Calculated properties

r²SCAN predicts that a Ga atom (bonded to 6 O; 2.77 Å from the defect) at interstitial H (charge +1; as a hydroxyl; nearest metals Ga at 2.4 Å, In at 2.7 Å, Ga at 2.8 Å, In at 2.9 Å and In at 3.1 Å) in amorphous InGaO_x (In/Ga = 1/1) (remark: such values missed their lab check; a learned potential made the glass; includes a lasting rearrangement of the glass) has a ⁷¹Ga quadrupole coupling constant (C_Q) of -24.9 MHz and an electric field gradient asymmetry parameter of 0.61.
rev-vdW-DF2 on r2SCAN+rVV10 geometries predicts that a lone tin (Sn) atom on free-standing monolayer hexagonal BN with a single B vacancy whose 3 surrounding atoms are O-substituted (remark: not checked against measurements; assumes that the spin changes freely) has a through-plane migration barrier across the sheet from the landing site of 4.61 eV.
ωB97M-V//ωB97X-D3(BJ) gives the protonolysis reaction MoF6(g) + N2H4(g) → Mo(NH2NH)F5(g) + HF(g) an Eckart-barrier tunneling enhancement factor at the highest saddle point at 100 °C of 1, an Eckart-barrier tunneling enhancement factor at the highest saddle point at 200 °C of 1, an Eckart-barrier tunneling enhancement factor at the highest saddle point at 300 °C of 1 and an Eckart-barrier tunneling enhancement factor at the highest saddle point at 400 °C of 1.
r²SCAN gives an extra Al atom in amorphous CaMgSi2O6 (charge +3, mean over cells) (remark: a learned potential made the glass) a Bader charge of aluminum (Al) at the saddle point of the diffusion hop of 2.57 e, a total spin moment at the transition state (TS) of the hop of 0 μB, a dNN(Al) at the migration transition state of 1.71 Å and an E_strain of the glass (transition state of migration) of 7.15 eV.
HSE06 on r2SCAN geometries gives a Zn atom (bonded to 4 O at 1.94 to 2.13 Å) in a-InGaZnO (In:Ga:Zn = 1:1:4) (sample 1, generated by quenching, no defect introduced) (remark: such values missed their lab check; a learned potential made the glass) a zinc-67 quadrupolar coupling C_Q of 18.2 MHz.
PBE0-D3(BJ) gives the gas-phase reaction Sc(C5Me5)3 → Sc(C5Me5)2 + C5Me5 (remark: not checked against measurements) an enthalpy of bond dissociation at 298 K of 118.0 kJ/mol and a reaction entropy at 298 K and 1 bar of 277 J/(mol K).
a collision-limit estimate on ωB97M(2)//PBE0-D3(BJ) with Lindemann falloff predicts that the gas-phase reaction CHF3 → CHF2 + F (remark: not checked against measurements) has a log k upper limit (base 10, k in s⁻¹) at 300 °C and 100 Pa N2 of -32.8.
r2SCAN+rVV10//rev-vdW-DF2 predicts that adsorbed (CH3)3CNH2 on Mo(321) (remark: the same calculation in rev-vdW-DF2 missed its lab check) has an adsorbate binding energy (negative = attractive) of -1.77 eV and a formation energy referenced to gas-phase CH4, NH3 and H2 of 1.16 eV.